Simulation summary

DFT-r2SCAN gives bismuth replacing titanium (6-fold site) in Ti$_3$AlN$_2$ (P6$_3$/mmc) (substitution level 1/24) a substitution energy of 10.4 eV.
PET-OMat-S (machine-learned potential) gives Na substituting for Hf in Hf2TiInC (P2/m) (1 in 12) a substitution energy of 2.2 eV.
DFT (LDA) predicts that Pd substituting for Ca (10-fold site) in Ca3SiO (Imma) (1 in 18) (remark: doubtful: it includes the strain energy of another functional's geometry) has a substitution energy of 2.2 eV.
DFT-r2SCAN gives Nb substituting for Ti in Ti2AlN (P63/mmc) (1 in 16) a substitution energy of 0.9 eV.
DFT-r2SCAN gives magnesium replacing zinc in chalcopyrite zinc tin phosphide (I$\bar{4}$2d) (substitution level 1/8) (remark: doubtful) a substitution energy of -0.4 eV.
DFT-HSE06 gives silicon replacing aluminum (11-fold site) in CrPt$_2$Al$_4$ (C2/m) (substitution level 1/24) a substitution energy of 1.1 eV.
DFT-PBEsol predicts that nickel replacing cobalt (11-fold site) in CuCo$_2$Ge$_2$ (P2/c) (substitution level 1/12) (remark: doubtful: it relaxed to a cell whose proportions differ from the given one's by over 8%) has a substitution energy of -0.1 eV.
SevenNet-0+D3(BJ) (machine-learned potential) predicts that tellurium replacing selenium (next to 3 Bi) in Ba$_2$Bi$_2$Se$_5$ (P$\bar{3}$m1) (substitution level 1/20) has a substitution energy of 0.2 eV.
DFT (LDA) predicts that zinc replacing silicon in stishovite (silicon dioxide) (substitution level 1/8) has a substitution energy of 8.1 eV.
DFT-r2SCAN predicts that rhodium replacing iridium (next to 1 Au and 6 La) in La$_6$Ir$_2$CoAu (R3) (substitution level 1/6) has a substitution energy of 0.2 eV.
DFT-PBEsol predicts that Fe substituting for Al in AlSb (F-43m) (1 in 27) (remark: doubtful) has a substitution energy of 2.1 eV.
DFT-HSE06 predicts that silver replacing indium in Rh$_7$In (Fm$\bar{3}$m) (substitution level 1/4) has a substitution energy of 2.4 eV.
r²SCAN+SOC gives zinc replacing gallium (site 1 of 3) in Sr$_2$Au$_3$Ga$_4$Sb (C222) (substitution level 1/12) (remark: doubtful: it includes the strain energy of another functional's geometry) a substitution energy of 0.3 eV.
DFT-r2SCAN gives gallium replacing aluminum (7-fold site) in SrZn$_2$Al$_5$ (Immm) (substitution level 1/20) a substitution energy of -0.1 eV.
DFT-PBEsol predicts that Cu substituting for Mg in MgIn8 (I4/mmm) (1 in 4) (remark: doubtful) has a substitution energy of 1.0 eV.
DFT (LDA) gives copper replacing tin in SnZrNb$_2$S$_8$ (P3m1) (substitution level 1/4) (remark: doubtful: it includes the strain energy of another functional's geometry) a substitution energy of 1.7 eV.
DFT-HSE06 gives Cr substituting for Zn in ZnTa2O6 (P42/mnm) (1 in 4) (remark: doubtful: it includes the strain energy of another functional's geometry) a substitution energy of -0.5 eV.
DFT-r2SCAN gives lead replacing silver in L1₂-ordered Pt$_3$Ag (substitution level 1/8) a substitution energy of 0.0 eV.
DFT-HSE06 gives a Lu-on-Sc substitution in K₂ScRuO₆ (Fm3̄m, cubic) (1 of 4 replaced) (remark: doubtful: it includes the strain energy of another functional's geometry) a substitution energy of 0.2 eV.
DFT-r2SCAN gives copper replacing iridium (site 1 of 2) in NbWIr$_3$Co$_3$ (Amm2) (substitution level 1/12) a substitution energy of 1.0 eV.
DFT-r2SCAN gives lead replacing indium (site 3 of 5) in In$_5$P$_2$Sb$_3$ (Cm) (substitution level 1/15) a substitution energy of 1.1 eV.
r²SCAN+SOC predicts that molybdenum replacing titanium in TiNbSi (P31m) (substitution level 1/9) (remark: doubtful: it includes the strain energy of another functional's geometry) has a substitution energy of 0.9 eV.
DFT-HSE06 gives In substituting for Sn in Tl2Sn2S3 (C2/c) (1 in 8) (remark: doubtful: it includes the strain energy of another functional's geometry) a substitution energy of 0.4 eV.
TM predicts that scandium replacing tantalum in TaNbMo$_2$C$_2$ (P3m1) (substitution level 1/4) (remark: doubtful: it includes the strain energy of another functional's geometry) has a substitution energy of 0.2 eV.